First-principles data

A C atom (in C12H33HfN4; bonded to 2 H, N and C; C-N 1.48 Å, C-C 1.52 Å) of reacted Hf(NEtMe)4 (turned into C12H33HfN4 (with H from the slab, on O)) on a-SiO<sub>2</sub> (4.1 OH/nm²) (θ = 0.69 nm⁻²) was studied in r2SCAN+rVV10 (remark: one small patch, and a learned potential made the glass; the surface is metastable, as it has a lower form; other products may be lower), where its bond length d(C-H) equals 1.09 Å and its z − z(top heavy atom of the adsorbate-free surface) equals 0.7 Å. A C atom (in C4H10AlO; bonded to H, O and 2 C) of the adsorbed product of the step Si-H* + AlMe2(OiPr) → Si-AlMe(OiPr)* + CH4 on 2×1-reconstructed Si(100) slab with both atoms of every dimer singly H-terminated (θ = 0.85 nm⁻²) was studied in r2SCAN+rVV10 (remark: the product may have lower forms), where its bond length d(C-H) equals 1.10 Å, its bond length d(C-O) equals 1.42 Å, its r(C-C) equals 1.52 Å and its z − z(top heavy atom of the adsorbate-free surface) equals 3.5 Å. A C atom (bonded to 3 H and N; one of 4 alike) of intact adsorbed SiMe2(NMe2)2 on a-Al<sub>2</sub>O<sub>3</sub> (7.2 OH/nm²) (θ = 0.90 nm⁻²) was studied in r2SCAN+rVV10 (remark: one small patch, and a learned potential made the glass; the surface is metastable, as it has a lower form), where its bond length d(C-H) equals 1.09 Å, its bond length d(C-N) equals 1.50 Å and its z − z(top heavy atom of the adsorbate-free surface) equals 0.7 Å. A C atom (in C8H20N2Si; bonded to 3 H and C; C-C 1.53 Å; one of 3 alike) of reacted SiH2(NHtBu)2 (split into C8H21N2Si (on Ru) and H (on Ru)) on bare Ru(0001) surface (θ = 0.63 nm⁻²) was studied in r2SCAN+rVV10 (remark: other products may be lower), where its bond length d(C-H) equals 1.09 Å and its z − z(top heavy atom of the adsorbate-free surface) equals 4.2 Å. A C atom (in C13H17Hf; bonded to H, 2 C and Hf; one of 8 alike) of the adsorbed product of the step O-H* + Hf(MeCp)2Me(OMe) → O-Hf(MeCp)2Me* + MeOH on monoclinic HfO<sub>2</sub>(-111) hydroxylated to 2.3 bridged and 2.3 terminal OH groups/nm² (θ = 0.76 nm⁻²) was studied in r2SCAN+rVV10 (remark: the product may have lower forms), where its bond length d(C-H) equals 1.08 Å, its minimum bond distance r<sub>min</sub>(C–C) equals 1.41 Å, its length of the longest carbon–carbon bond equals 1.42 Å, its bond length d(C-Hf) equals 2.53 Å and its z − z(top heavy atom of the adsorbate-free surface) equals 3.9 Å. Within r2SCAN+rVV10, a C atom (in C4H10Al; bonded to 2 H, C and Al; C-C 1.54 Å, C-Al 2.01 Å) of reacted AlEt3 (split into C4H10Al (on O) and C2H5 (on Ga)) on a-InGaZnO<sub>4</sub> (6.9 OH/nm²) (θ = 0.86 nm⁻²) (remark: one small patch, and a learned potential made the glass; the surface is metastable, as it has a lower form; other products may be lower) is found to have a bond length d(C-H) of 1.10 Å and a z − z(top heavy atom of the adsorbate-free surface) of -0.9 Å.